{"formula": "MoO(C6H6) adsorbed on the Mo(321) surface", "xc": "optB88-vdW//rev-vdW-DF2", "remark": "the same calculation in rev-vdW-DF2 missed its lab check", "formation energy relative to Mo(s), CH4(g), H2O(g) and H2(g) [eV]": 2.28}
{"formula": "the reaction CH2CHCH2* → CH2CHCH* + H* on Ir(111)", "xc": "RPBE//rev-vdW-DF2", "E_TS − E_IS, with the adsorbed reactant as initial state [eV]": 0.57}
{"formula": "hcp Ru (10-19)[1-210] symmetric tilt boundary", "xc": "PBEsol + Landauer transport", "remark": "the same calculation in r2SCAN missed its lab check", "RA [fΩ m²]": 0.717, "⟨R⟩, average electron reflection probability [%]": 55.0, "areal Landauer conductance [×10¹⁵ S/m²]": 0.7671}
{"formula": "the gas-phase dissociative electron attachment e⁻ + ZnCl(acac) → ZnCl⁻ + acac", "case": "acac: acetylacetonato", "xc": "r²SCAN-D4//ωB97X-D3(BJ)", "remark": "not checked against measurements", "thermochemical onset at 0 K [eV]": 2.03}
{"formula": "neutral Mg atom interacting with a neutral Se atom in vacuum", "case": "putative electronic ground state", "xc": "scalar-relativistic r²SCAN", "ε_HOMO(R = 1.1 Å) [eV]": -5.75, "ε_HOMO(R = 1.2 Å) [eV]": -5.77, "ε_HOMO(R = 1.3 Å) [eV]": -5.84, "ε_HOMO(R = 1.4 Å) [eV]": -5.95, "ε_HOMO(R = 1.5 Å) [eV]": -6.08, "ε_HOMO(R = 1.6 Å) [eV]": -6.11}
{"formula": "SiClN(CH3)2* decomposition to N(CH3)2* + SiCl* on an Si-terminated MnP-type RhSi(011) slab with axes labelled so that b < a < c", "xc": "harmonic transition-state theory on RPBE//rev-vdW-DF2", "remark": "a lower minimum than the products' lies just after the saddle", "log10 of the reverse rate coefficient in s⁻¹ per surface site at 300 °C, for unit coverages of the reacting species": 9.7}
{"formula": "an O vacancy near the interface of amorphous Al2O3 on amorphous In3GaZn2O8", "case": "1.1 Å into the amorphous In3GaZn2O8 from interface 1, at a site bonded to 1 Ga + 1 In + 1 Zn", "xc": "TASK", "remark": "one site in one model; one charge is only metastable; the glass itself may hold the carrier; includes a wider rearrangement of the stack; not converged with the cell's size; a lower structure may be missing; the same calculation in HSE06 missed its lab check", "defect level (+2/+1) above E_V of a-In3GaZn2O8 [eV]": 2.21, "defect level (+2/0) above E_V of a-In3GaZn2O8 [eV]": 2.12}
{"formula": "aluminum–fluorine bond cleavage in AlF2(H2O)3-F by HF under aqueous conditions", "case": "microsolvated by 3 extra waters, 1 mol/L etchant, metal binds the entering ligand first", "xc": "DLPNO-CCSD(T)/CBS//B3LYP-D4 plus ωB97M-V/SMD solvation", "remark": "this method missed its lab check", "Gibbs free energy of the reactant complex relative to the separated reactants at 25 °C [kJ mol⁻¹]": 2.7, "Gibbs free energy of the first transition state (Al-F bond formation and H transfer) relative to the separated reactants at 25 °C [kJ mol⁻¹]": 26.3, "ΔG of the intermediate vs. separated reactants (bond intact, new ligand other than H2O on the metal, 25 °C) [kJ mol⁻¹]": -3.4, "free-energy change from the separated reactants to the second transition state (Al–F bond scission accompanied by hydrogen transfer) at 25 °C [kJ mol⁻¹]": 25.7, "Gibbs free energy change from the separated reactants to the product complex at 25 °C [kJ mol⁻¹]": 10.5}
{"formula": "gaseous Fe(CO)4", "case": "name: tetracarbonyliron", "xc": "ωB97M-V//ωB97X-D3(BJ)", "remark": "not checked against measurements; a ground state's spin is unsure", "vertical ionization potential [eV]": 7.89}
{"formula": "diamond-cubic C Σ17 (530)/[001] symmetric tilt GB", "xc": "DFT (r2SCAN)", "remark": "not checked against measurements", "ideal fracture energy referenced to plain, relaxed crystal surfaces [J/m^2]": 7.88, "bulk W_sep on the GB planes [J/m^2]": 11.75}
{"formula": "trigonal La2PBr2", "sg": "P-3m1, #164", "case": "r2SCAN-relaxed structure", "xc": "DFT-PBEsol", "remark": "without dispersion, so weakly bound layers or chains may lie too far apart", "G/A (ballistic) across (0001) [×10¹⁵ S/m²]": 0.0290, "G/A (ballistic) across (10-10) [×10¹⁵ S/m²]": 0.276, "G/A (ballistic) across (11-20) [×10¹⁵ S/m²]": 0.277, "G/A (ballistic) across (10-11) [×10¹⁵ S/m²]": 0.260}
{"formula": "N on O's site in amorphous InGaZnO4 of low density (5.53 g/cm³)", "case": "charge +1, as N bonded to an O, with O bonded to Zn at 2.04 Å, Zn at 2.06 Å, and N bonded to Ga at 1.91 Å, Zn at 1.93 Å, Zn at 2.01 Å", "xc": "DFT (r2SCAN)", "remark": "a learned potential made the glass", "R_O-N [Å]": 1.517, "highest harmonic wavenumber of the defect with the host atoms frozen [cm^-1]": 783, "Bader charge on that O atom [e]": -0.87, "Bader charge on that N atom [e]": -0.89}
{"formula": "Sr3Al2Si2", "sg": "Immm", "case": "r2SCAN structure, axes a < b < c", "xc": "r²SCAN+SOC + Boltzmann transport with a constant mean free path", "remark": "the same calculation in r2SCAN missed its lab check; a component's sign depends on the scattering that is assumed; so anisotropic that a polycrystal's value can lie far from the mean", "ordinary R_H (B ∥ a, B → 0, 295 K) [×10⁻¹⁰ m³/C]": 0.231, "ordinary Hall coefficient for B ∥ b and ω_cτ ≪ 1 at 295 K (R_H < 0 for electrons) [×10⁻¹⁰ m³/C]": -1.39, "low-field ordinary Hall coefficient R_H at 295 K for B ∥ c [×10⁻¹⁰ m³/C]": 4.83, "directionally averaged low-field Hall coefficient R_0 at T = 295 K [×10⁻¹⁰ m³/C]": 1.23}
{"formula": "tetragonal LaIr2Ge2", "sg": "P4/nmm, #129", "case": "r2SCAN-relaxed structure", "xc": "PBEsol + Boltzmann transport with a constant mean free path", "remark": "not checked against measurements", "orbital magnetoresistance with the field perpendicular to the current (three-axis average, field × mean free path = 100 T nm) [%]": 0.77, "orbital magnetoresistance with the field perpendicular to the current (three-axis average, field × mean free path = 1000 T nm) [%]": 35, "longitudinal Lorentz-force magnetoresistance Δρ/ρ_0 (three-axis mean, B × mean free path = 100 T nm) [%]": 0.28, "longitudinal Lorentz-force magnetoresistance Δρ/ρ_0 (three-axis mean, B × mean free path = 1000 T nm) [%]": 5.9}
{"formula": "zinc-blende Si0.5Ge0.5", "case": "Si-site B, an ordered alloy, charge -1, atom: B with 4 Ge at 2.14 to 2.15 Å, part of the defect", "xc": "PBEsol ΔSCF on r²SCAN geometries", "remark": "such values missed their lab check, which had only other elements; metastable, as the same atoms form a lower defect; one k-point can split like atoms by about 0.3 eV", "B 1s core-level binding energy shift relative to substitutional B on the Ge site in charge state -1 [eV]": 0.39}
{"formula": "gaseous Zn(NEtMe)", "case": "name: (ethylmethylamido)zinc", "xc": "PBE0-D3(BJ)//ωB97X-D3(BJ)", "remark": "not checked against measurements", "vertical ionization potential [eV]": 7.28, "electron affinity at the fixed neutral geometry [eV]": 1.06, "AEA [eV]": 1.31, "E(neutral) − E(anion) at the anion's equilibrium geometry [eV]": 1.55}
{"formula": "Co2Al9", "sg": "P21/c", "xc": "RPBE//rev-vdW-DF2", "enthalpy of formation at 298 K (harmonic approximation) [eV atom⁻¹]": -0.308}
{"formula": "Al8Mo3", "sg": "C2/m", "case": "r2SCAN structure, axes b < a < c", "xc": "PBEsol + Boltzmann transport with a constant mean free path", "remark": "the same calculation in r2SCAN missed its lab check; its Fermi surface is small, so slight doping could change this greatly; it has a gap, or nearly one, in some functional, so may be no metal; a component's sign depends on the scattering that is assumed", "directionally averaged low-field Hall coefficient R_0 at T = 295 K [×10⁻¹⁰ m³/C]": -68.2}
{"formula": "gas-phase reaction Al(CH3CH(CH3)O)(CH3)2 + Si(OH)(OSiH3)3 → Al(CH3)2(OH) + Si(OSiH3)3(OCH(CH3)2)", "case": "second reactant: a molecular model of a lone silanol; surface modeled: silica", "xc": "collision-limit rate theory on ωB97M-V//ωB97X-D3(BJ)", "remark": "not checked against measurements; no saddle was found, and the real rate may be far lower", "log10 per-collision reaction probability (upper bound, 100 °C, high-pressure limit)": -0.3, "log10 per-collision reaction probability (upper bound, 200 °C, high-pressure limit)": -0.4, "log10 per-collision reaction probability (upper bound, 300 °C, high-pressure limit)": -0.5, "log10 per-collision reaction probability (upper bound, 400 °C, high-pressure limit)": -0.6}
{"formula": "boron-doped wurtzite AlN (8.33% of cation sites)", "case": "(0001) film, -3% biaxial strain, one Al44B4N48 SQS", "xc": "DFT (r2SCAN)", "remark": "not checked against measurements", "low-frequency dielectric constant for E ⊥ c, clamped cell": 7.63, "static dielectric constant along c at fixed strain": 9.40}
{"formula": "a-Si3N4 with an areal density of 4.3 per nm² for NH2 and 4.3 per nm² for NH", "case": "reaction RuCpEt(CO)2 → Ru(C5H5)Et(CO)* + CO (RuCpEt(CO)2 = dicarbonyl(cyclopentadienyl)(ethyl)ruthenium) at a full inhibitor layer of acetic acid (bound by AcOH + NH2* → C2H3O2* + NH3; 4.3 per nm²), less one molecule per cell,, cell footprint 1.16 nm²", "xc": "rev-vdW-DF2//r²SCAN+rVV10", "remark": "not checked against measurements; its edge-sharing tetrahedra may be unusually reactive; one patch of a glass that a learned potential made; the slab has a lower form", "final-state energy with products adsorbed, relative to reactants at infinite separation [eV]": 1.24}
{"formula": "H interstitial defect in amorphous In2O3", "case": "charge -1 (hydroxyl), O–In bond lengths 2.20, 2.24 and 2.35 Å, H to next O 1.82 Å", "xc": "DFT (r2SCAN)", "remark": "a learned potential made the glass; this method's wavenumbers just missed their lab check", "harmonic wavenumber of the O–H stretching mode [cm^-1]": 3255, "R_O-H [Å]": 0.990, "Bader charge of H [e]": 0.62}
{"formula": "gas-phase reaction [TaCl5]2 → 2 TaCl5", "xc": "r²SCAN-D4//PBE0-D3(BJ)", "remark": "not checked against measurements", "enthalpy change of dissociation at 298 K [kJ mol⁻¹]": 49.3}
{"formula": "otherwise H-passivated (110) surface of Ge", "case": "band of the Ge-H stretch of GeH bonded to three Ge (2 modes per cell) at the reacting site after the step SiH3CH3(g) → SiH2CH3* + H* (at two bonded surface atoms (bare Ge and bare Ge)), cell covering 1.4 square nanometres", "xc": "r²SCAN+rVV10", "remark": "not checked against measurements; this method's intensities are noisy on Si and Ge, and weak ones by twofold or more; the product may have lower forms", "surface-normal component of the infrared intensity per cell [km/mol]": 29}
{"formula": "a free-standing (101) film of 8 cation layers cut from polar orthorhombic (Pca21) ZrO2", "case": "polar axis c, with 1 × (3 O replaced by 2 N) on each face per 37 Å² cell, faces named by its polarization as cut", "xc": "HSE06 on r²SCAN+rVV10 geometries", "remark": "not checked against measurements; the film left that phase as it relaxed, and what it became depends on the search", "area-normalized excess energy ΔE/2A (average of both faces, relative to the crystal and free NH3 and H2O at 0 K) [J/m^2]": 3.364, "E_form referenced to monoclinic P21/c bulk and free molecular NH3 and H2O at 0 K [meV per cation]": 1035.9, "energy to replace 3 O of the bare film with 2 N, using NH3 and producing H2O (negative if favored) [eV]": 3.671, "electron potential energy in vacuum outside the positive polar surface minus that outside the negative one [eV]": -0.05}
{"formula": "amorphous C96H54 (a-C:H, [H] = 36 at.%)", "case": "one Ar atom, lowest-energy interstitial site of one cell, centre 2.88 Å from the nearest pristine host atom, shortest contact with the host Ar···H 2.89 Å", "xc": "r²SCAN on r²SCAN+rVV10 geometries", "remark": "not checked against measurements; the glass is a bond-switching model", "binding energy of the dissolved species in the host (free gas as zero, negative if bound) [eV]": -0.09}
{"formula": "reaction Al(CH3CH(CH2)CH3)3* → Al(CH3CH(CH2)CH3)2* + CH3CH(CH2)CH3* on Al-terminated θ-CuAl2(001) precovered with 1.6 dmap per nm²", "case": "1.83 nm² cell, dmap: 1-dimethylamino-2-propoxide", "xc": "optB88-vdW//rev-vdW-DF2", "remark": "the same calculation in rev-vdW-DF2 missed its lab check on clean surfaces' barriers; the surface itself rearranges; the layer rearranges into a higher form than its reference, and a lower one may exist", "E_TS relative to the gas-phase reactant [eV]": -1.03}
{"formula": "Si(100)-p(2×2) (clean, buckled dimers)", "xc": "r²SCAN on r²SCAN+rVV10 geometries", "electronic relative permittivity at the centre of a thin slab, normal to its plane": 13.0}
{"formula": "ZnO", "case": "vacant Zn site complexed with Zn-site Si, charge +2, spin 1, about Cs symmetry, nucleus: Si with 4 O at 1.62 to 1.68 Å, part of the defect, 4.85 Å from the atom with the most spin", "xc": "r²SCAN on HSE06 geometries", "spin-up minus spin-down electron count in the atom's Voronoi cell [electrons]": 0.000}
{"formula": "the gas-phase dissociative ionization e⁻ + HfCpCl3 → HfCpCl2⁺ + Cl + 2 e⁻", "xc": "PBE0-D3(BJ)//ωB97X-D3(BJ)", "remark": "not checked against measurements", "thermochemical onset at 0 K [eV]": 11.73}
{"formula": "gas-phase dissociative ionization e⁻ + SnCl2(OEt) → SnCl(OEt)⁺ + Cl + 2 e⁻", "xc": "PBE0-D3(BJ)//ωB97X-D3(BJ)", "remark": "not checked against measurements", "thermochemical onset at 0 K [eV]": 10.93}
{"formula": "the reaction Al(CH3)2Cl* + RuCl2(CO)3* → Al(CH3)2Cl2* + RuCl(CO)3* on Al-terminated RuAl(100)", "xc": "optB88-vdW//rev-vdW-DF2", "remark": "this method puts whole depositions too far uphill", "reaction energy with each species adsorbed separately [eV]": -0.48}